Crystal, Case, Theory, Remark, Overall ΔE per removed atom [eV]
LaCl3(10-10), "reaction La* + 3 Cl* + 3 iPrOH(g) → La vacancy + La(OiPr)3(g) + 3 HCl(g) at a top La atom (originally bonded to 8 Cl), 1.96 nm² cell", RPBE//r2SCAN+rVV10, r2SCAN+rVV10 missed its lab check on which materials etch, 4.03
α-AlF₃(011̄2) decorated with a single added AlF₃ unit, "reaction Al* + 3 F* + 2 Htfac(g) → AlF(tfac)2(g) + 2 HF(g) (tfac = trifluoroacetylacetonate) at the added Al atom (originally bonded to 5 F), cell area 1.92 nm²", RPBE//r2SCAN+rVV10, r2SCAN+rVV10 missed its lab check on which materials etch, 1.36